ZrNbGe (110) surface [Pnma] by DFT-r2SCAN => work function 3.81 eV
CsPt2Zn [P63/mmc], (0001) surface by DFT-PBE => work function 1.42 eV
AcGaGe (10-12) surface [P-3m1] by DFT-r2SCAN => work function 3.61 eV
ThRhGe (101) surface [Pnma] by DFT-r2SCAN => work function 2.72 eV
SrLu11Ir12 [Cmmm], (120) surface by DFT-r2SCAN => work function 3.78 eV
Mg<sub>2</sub>Au (103) surface [Pnma] by DFT-r2SCAN => work function 3.70 eV
Heusler LuAu<sub>2</sub>In (111) surface by DFT-r2SCAN => work function 4.41 eV
RaAuBi [P-6m2], (11-22) surface by r2SCAN+rVV10 => work function 3.38 eV
RbAlGe (001) surface [P4/nmm] by DFT-r2SCAN => work function 1.29 eV
ThGa (010) surface [Pnma] by DFT-PBE => work function 3.51 eV
HfPt<sub>3</sub> (0001) surface [P6<sub>3</sub>/mmc] by DFT-r2SCAN => work function 5.11 eV
Ba<sub>2</sub>IrGa (100) surface [Pnma] by DFT-r2SCAN => work function 1.82 eV
ordered Sr<sub>0.5</sub>Ca<sub>0.5</sub>Pd (110) surface [Fm-3m] by DFT-r2SCAN => work function 2.79 eV
B2 YMg [Pm-3m], (110) surface by DFT-r2SCAN => work function 3.65 eV